bare, unpassivated (001) surface of the C54 polymorph of TiSi2, surface Si atom (bonded to 3 Si and 4 Ti, and to Al of the adsorbate; 0.5 Å below the adsorbate-free surface's top heavy atom) beside reacted AlMeCl2 (inserted into a surface bond), adsorbate coverage of 0.64 per nm²
functional: r2SCAN+rVV10
remark: the thin slab distorts; the surface is metastable, as it has a lower form; other products may be lower
shortest Si-Si bond distance: 2.32 Å
Si-Si bond length (max): 2.37 Å
length of the shortest silicon–titanium bond: 2.55 Å
maximum Si–Ti bond length: 2.89 Å
r(Si_surf–Al_ads): 2.59 Å